Calculated properties

According to DFT-HSE06, Co substituting for Ir in MoIr3 (space group P63/mmc) (1 in 18) has a mean density of states in a window of roughly ±0.4 eV centred on E_F of 0.510 states/eV per atom.
At the DFT-PBEsol level, aluminum-site chromium (Cr_Al) (next to 9 Al and 3 Mn) in rhombohedral Al8Mn5 (1/16 substitution) shows a mean density of states in a window of roughly ±0.4 eV centred on E_F of 0.694 states/eV per atom, a spin polarization near the Fermi level of -13.20 %, a total spin moment m_s of the cell of 2.933 μB and a largest on-site spin moment of 0.978 μB.
At the DFT-PBEsol level, BiGaSr (space group #62) shows a mean density of states in a window of roughly ±0.4 eV centred on E_F of 0.193 states/eV per atom.
At the optB88-vdW level, germanium-site lead (Pb_Ge) in copper germanium sulphide (space group #44) (1/5 substitution) shows a mean density of states in a window of roughly ±0.4 eV centred on E_F of 0.289 states/eV per atom.
According to DFT-PBEsol, BaLa3Mg10Si6 (space group I4mm) has a mean density of states in a window of roughly ±0.4 eV centred on E_F of 0.437 states/eV per atom and an excess enthalpy over a mechanical mixture of P4mm La2Mg5Si3 and P4mm Ba2Mg5Si3 of 22.63 meV atom⁻¹.
At the DFT-HSE06 level, Sb substituting for Ir in Nb3Ir (space group Pm-3n) (1 in 8) shows a mean density of states in a window of roughly ±0.4 eV centred on E_F of 0.550 states/eV per atom.
According to DFT-PBEsol, rhodium-site nickel (Ni_Rh) in RhSi2 (space group #12) (1/12 substitution) (remark: doubtful) has a mean density of states in a window of roughly ±0.4 eV centred on E_F of 0.253 states/eV per atom.
According to DFT-HSE06, a neutral H interstitial in Heusler NbCo2Al (space group Fm-3m) (32-atom cell) has a mean density of states in a window of roughly ±0.4 eV centred on E_F of 0.181 states/eV per atom, a total spin moment m_s of the cell of 17.01 μB and a largest on-site spin moment of 1.458 μB.